Calculated properties

compound & symmetry & system & experiment & theory & remark & result \\
\hline
Cd₃HgAs₂Br₂ & P2/m & - & - & HSE06 & - & calculated Eg 1.5 eV \\
BiBa₂O₄ & I4/mmm & - & - & r2SCAN & - & magnetic moment per atom 0.0 μB per atom \\
SiC7 & P-43m & - & - & r2SCAN & - & average volume per atom 7 Å³ per atom \\
NaLaSn₂P₄Se₆S₆ & P1 & - & - & r2SCAN & - & K0 23 GPa \\
IrTb₆Se₅ & C2/m & - & - & r2SCAN & - & clean-limit coherence length (r2SCAN) 268 nm; clean-limit London penetration depth 115 nm; r2SCAN-calculated λ × mean-squared phonon energy 72 meV²; logarithmic moment ω_log of the Eliashberg spectral function at the r2SCAN level 10.6 meV \\
In₄S₃ & Pnnm & temperature: 900, bands: hse06, carriers: holes, doping: 19 & - & phonons at Γ and the response to a field (r2SCAN) & - & relative permittivity εr (static, AMSET input) 24.0; effective POP energy 19 meV \\
antimony(III) telluride (Sb₂Te₃) & C2/m & temperature: 600, bands: hse06, carriers: electrons, doping: 19 & - & phonons at Γ and the response to a field (r2SCAN+rVV10) & - & relative permittivity εr (static, AMSET input) 81.1; effective POP energy 15 meV \\
La₂AsCl₂ & R3̄m & - & - & LDA & - & magnetic moment per atom 0.0 μB per atom \\
GaIn₃LiP₃TeS & Imm2 & - & - & r2SCAN+rVV10 & - & Debye velocity vD 2.60 km/s; highest acoustic velocity v_max over all propagation directions 4.88 km/s; minimum sound velocity over all directions 2.01 km/s; Zac (polycrystalline) 19.7 MRayl; Cahill minimum thermal conductivity κ_min at 300 K 0.56 W/(m·K) \\
ZrKS₂ & R3̄m & - & - & r2SCAN & - & calculated density 3.59 g/cm^3; decomposition energy ΔEd (compound minus competing phases) 2 meV per atom; cohesive energy Ec 4.87 eV per atom; N(EF) 0.41 per eV per atom \\
Bi₂PTe₃I₂Br & Cm & (001) facet & - & r2SCAN+rVV10 & - & surface energy per unit area 0.1 J m⁻² \\
Sc5InSn3Se12 & P3m1 & - & - & r2SCAN+rVV10 & - & modulus of rigidity 19 GPa; Young's modulus E 48 GPa \\
Rh₃CoO₆ & R3 & - & - & HSE06 & - & calculated Eg 2.5 eV \\
Pa₇LaO₁₉ & R3m & - & - & HSE06 & - & calculated Eg (direct) 3.46 eV \\
SnN2 & Pa-3 & (320) surface & - & r2SCAN & - & surface energy per unit area 1.8 J m⁻² \\
VHgO₃ & P1̄ & - & - & HSEsol & - & calculated Eg (direct) 2.50 eV; calculated density 7.06 g/cm^3; decomposition energy ΔEd (compound minus competing phases) 27 meV per atom \\
magnesium oxide (MgO) & - & (100) facet & surface energy 1.15 J/m² ((100) face, 293 K, effective fracture surface energy, may include plastic work, cleavage) & r2SCAN+rVV10 & - & surface energy per unit area 1.3 J m⁻² \\
WIn₂N₄ & Fd3̄m & - & - & r2SCAN & - & magnetic moment per atom 0.0 μB per atom \\
Al₂GaNi₂ & P3̄m1 & - & - & r2SCAN & - & K0 146 GPa \\
Se₅S & P2/c & temperature: 600, bands: hse06, carriers: holes, doping: 19 & - & strained cells' levels (r2SCAN, without spin-orbit coupling) & - & valence-band deformation potential 1.0 eV \\
PtSnO3 & R-3 & - & - & r2SCAN+rVV10 & - & formation energy per atom -0.9 eV per atom \\
Cs5NiO4 & P21/c & - & - & r2SCAN+U & the magnetic order is undecided & magnetic moment per atom 0.1 μB per atom \\
titanium(III) oxide (Ti₂O₃) & Pbca & - & - & r2SCAN+U with independent particles and r2SCAN+U's gap, where absorption reaches 1 per μm & by direct transitions alone, 0.07 eV above the indirect gap & photon energy at which the absorption coefficient reaches 1 μm⁻¹ 1.29 eV \\
CdZn3S4 & I-42m & temperature: 300 & - & Boltzmann equation in PET-MAD, on a structure that the potential relaxed and DFT didn't & - & MLIP-BTE ⟨κ_lat⟩ at 300 K 13.32 W/(m·K); largest eigenvalue of the κl tensor at 300 K (MLIP + BTE) 13.86 W/(m·K); LTC in the most thermally resistive direction at 300 K from the phonon Boltzmann equation with MLIP force constants 12.24 W/(m·K); anisotropy factor κ_lat(max)/κ_lat(min) at T = 300 K from the BTE with MLIP force constants 1.13; κL,avg (300 K, isotopically pure, BTE, MLIP) 14.11 W/(m·K); average fractional linewidth Γ/ω at T = 300 K from the phonon BTE with an ML potential 1.47 % \\
K₂CsP & P6₃mc & - & - & HSE06 & - & calculated Eg 0.8 eV \\
ScMg3B8 & P6/mmm & - & - & a learned potential, at 300 K with vibrations, on a structure that the potential relaxed and DFT didn't & - & mean atomic volume at T = 300 K from a machine-learned force field with lattice vibrations 9.73 Å³ per atom \\
Tc₂HgO₈ & P3̄ & - & - & DD-r2SCANH with spin-orbit coupling & - & smallest vertical gap relative to the band gap Eg, both from DD-r2SCANH 0.16 eV \\
Ca3PdO4 & Cmce & - & - & r2SCAN+rVV10 & - & decomposition energy ΔEd (compound minus competing phases) 62 meV per atom \\
Os₃Mn & P6₃/mmc & - & - & r2SCAN & - & K0 276 GPa \\
ScGeO & P4/nmm & - & - & r2SCAN & - & average volume per atom 16 Å³ per atom \\
BiSbS3 & R3m & (01-18) surface & - & r2SCAN & - & surface energy per unit area 0.2 J m⁻² \\
sodium niobate (phase Q) & - & (010) facet & - & r2SCAN & - & surface energy per unit area 0.9 J m⁻² \\